Simulation summary

[r2SCAN molecular dynamics] bare Mo(211) surface, recoil ejection of Mo from the surface, kick along the outward normal to the Mo atom, which has 8 Mo-Mo bonds to the surface and is outermost, 0.97 nm² cell at 0 K, one trajectory after a recoil of 7.444 eV: magnetization integrated over the atomic spheres of the Mo at 160.73 fs = 4.51 Bohr magnetons, magnetization integrated over the atomic spheres of the Mo at 208.73 fs = 4.55 Bohr magnetons